{"formula": "LiNi4O5", "sg": "I4/m, No. 87", "xc": "r2SCAN meta-GGA", "shear modulus G [GPa]": 97, "Young modulus [GPa]": 248}